the Pd(111) surface carrying 1.3 adsorbed hydrogen atoms per nm², with no termination before adsorption (in-plane supercell area: 0.79 nm2) was studied in rev-vdW-DF2//r2SCAN+rVV10 (remark: its electronic state is in doubt; r2SCAN+rVV10 missed its lab check on level shifts; r2SCAN+rVV10's magnetism here may be an artefact), where its Φ equals 5.52 eV and its modification-induced work function change, ΔΦ equals 0.02 eV.

adsorbed layer of Cl atoms on Si-terminated NiSi<sub>2</sub>(111) (periodic surface cell of 1.15 square nanometres) was studied in rev-vdW-DF2 (remark: the surface itself rearranges), where its surface work function at 8.7 adsorbates/nm² equals 5.73 eV, its mean atoms-in-molecules (Bader) net charge per adsorbate at 8.7 per square nanometre equals -0.68 e, its surface work function at 9.5 adsorbates/nm² equals 5.68 eV, its mean atoms-in-molecules (Bader) net charge per adsorbate at 9.5 per square nanometre equals -0.68 e, its surface work function at 11.3 adsorbates/nm² equals 5.58 eV and its mean atoms-in-molecules (Bader) net charge per adsorbate at 11.3 per square nanometre equals -0.67 e.

O-covered TiN(100) at a coverage of 2.8 O atoms/nm², starting from the clean surface (in-plane supercell area: 0.71 nm2) was studied in rev-vdW-DF2//r2SCAN+rVV10 (remark: a rebuilt layer, which a real surface needn't reach), where its Φ equals 5.70 eV and its modification-induced work function change, ΔΦ equals 2.51 eV.

pseudomorphic Rh on Ag(100) (2 monolayers) was studied in r2SCAN+rVV10, where its Φ equals 4.51 eV, its d<sub>min</sub>(first layer–Ag_sub) equals 2.85 angstrom, its net Bader charge per atom of the first layer equals -0.01 e, its magnitude of the topmost atomic layer's Hirshfeld magnetic moment per atom (spin only) equals 1.49 Bohr magnetons and its d-band center of the top layer relative to the Fermi level equals -1.81 eV.

an adlayer of acac on Rh(111) (1.57 nm² cell, acac: acetylacetonate) was studied in rev-vdW-DF2, where its surface work function at 0.6 adsorbates/nm² equals 4.95 eV, its mean atoms-in-molecules (Bader) net charge per adsorbate at 0.6 per square nanometre equals -0.71 e, its surface work function at 1.3 adsorbates/nm² equals 4.63 eV, its mean atoms-in-molecules (Bader) net charge per adsorbate at 1.3 per square nanometre equals -0.74 e, its surface work function at 1.9 adsorbates/nm² equals 4.37 eV and its mean atoms-in-molecules (Bader) net charge per adsorbate at 1.9 per square nanometre equals -0.76 e.

A freestanding 1.13 nm thick membrane with (110) surface orientation, made of molybdenum disilicide (MoSi<sub>2</sub>) (I4/mmm, #139) (slab of 5 atomic layers, ordered F adlayer (5.6 atoms/nm²) on the top surface) was studied in PBEsol on rescaled r2SCAN geometries (remark: this method missed its lab check on elements' work functions), where its average work function of the top and bottom surfaces equals 4.87 eV.

Within r2SCAN+rVV10, the Cu(110) surface carrying 2.8 adsorbed fluorine atoms per nm², with no termination before adsorption (in-plane supercell area: 0.72 nm2) (remark: this method missed its lab check on level shifts) is found to have a Φ of 5.52 eV and a modification-induced work function change, ΔΦ of 0.98 eV.

Within rev-vdW-DF2, the (110) facet of CsCl-type RuSi, Ru/Si-terminated, with adsorbed PF<sub>3</sub> (periodic surface cell of 0.97 square nanometres) is found to have a surface work function at 1.0 adsorbates/nm² of 5.25 eV, a mean atoms-in-molecules (Bader) net charge per adsorbate at 1.0 per square nanometre of -0.03 e, a surface work function at 2.1 adsorbates/nm² of 5.31 eV, a mean atoms-in-molecules (Bader) net charge per adsorbate at 2.1 per square nanometre of -0.02 e, a surface work function at 3.1 adsorbates/nm² of 5.30 eV and a mean atoms-in-molecules (Bader) net charge per adsorbate at 3.1 per square nanometre of -0.01 e.